Computed values

monoclinic lanthanum tantalate / PBE / mean bond length between the La site and its 7 nearest neighbours: 2.518 Å